Compound & Space group & Method & Result \\
\hline
Tl$_{2}$GeTe$_{3}$ & Pnma & r²SCAN+rVV10 & Ge–Te nearest-neighbor distance 2.59 angstrom; Tl–Te nearest-neighbor distance 3.25 angstrom \\
FeY$_{2}$C & Immm & r²SCAN+rVV10 & Fe–C nearest-neighbor distance 1.86 angstrom; Y–C nearest-neighbor distance 2.44 angstrom \\
Zn$_{2}$AgSrF$_{8}$ & I$\bar{4}$ & r²SCAN & Zn–F nearest-neighbor distance 1.91 angstrom; Ag–F nearest-neighbor distance 2.24 angstrom; Sr–F nearest-neighbor distance 2.40 angstrom \\
ScCdRbSe$_{3}$ & P2$_{1}$/m & r²SCAN+rVV10 & Cd–Se nearest-neighbor distance 2.57 angstrom; Sc–Se nearest-neighbor distance 2.62 angstrom; Rb–Se nearest-neighbor distance 3.39 angstrom \\